DFT results

1. oxygen on Re(0001) at -0.4% strain: HSE06 (our DFT code, free layers: 2, k points: 12, layers: 4) O adsorption energy at 1/4 ML coverage -3.71 eV, ΔΦ at 1/4 ML 0.09 eV
2. +3%-strained Ti(1 ML)/Re(0001) surface with adsorbed oxygen: HSE06 (our DFT code, free layers: 2, k points: 12, layers: 4, spin orbit: False) O adsorption energy at 1/4 ML coverage -7.02 eV, ΔΦ at 1/4 ML 0.19 eV
3. O_ads on (111)-oriented Pt: the mean of r2SCAN and BEEF-vdW O adsorption energy at 1/4 ML coverage -1.06 eV, oxygen adsorption energy for the coverage step from 1/4 to 1/2 ML -0.53 eV, ΔE_ads(O, 1/2 → 1 ML) 0.6 eV, ν(O–surface) at 1/4 ML coverage 461 cm^-1, energy change ΔE for reversing the order of the top two layers beneath an oxygen adlayer 0.00 eV atom⁻¹
4. oxygen on a monolayer of Al on Ta(110): PET-MAD (a learned potential, free layers: 4, layers: 8) O adsorption energy at 1/4 ML coverage -5.53 eV, oxygen adsorption energy for the coverage step from 1/4 to 1/2 ML -5.47 eV, ΔE_ads(O, 1/2 → 1 ML) -5.98 eV, ν(O–surface) at 1/4 ML coverage 333 cm^-1
5. oxygen adsorbed on a single atomic layer of nickel over copper on cobalt (0001) subjected to +2% strain: RPA (VASP, free layers: 2, k points: 12, layers: 4) O adsorption energy at 1/4 ML coverage -2.86 eV
6. +1%-strained Co(1 ML)/Ni(111) surface with adsorbed oxygen: RPA (VASP, k points: 12) O adsorption energy at 1/4 ML coverage -2.28 eV
7. O adsorbed on monolayer Ru on Pd(111): BEEF-vdW (Quantum ESPRESSO, free layers: 2, k points: 12, layers: 4) O adsorption energy at 1/4 ML coverage -3.15 eV
8. +3%-strained Co(1 ML)/Cu(111) surface with adsorbed oxygen: RPA (VASP, k points: 16) O adsorption energy at 1/4 ML coverage -2.64 eV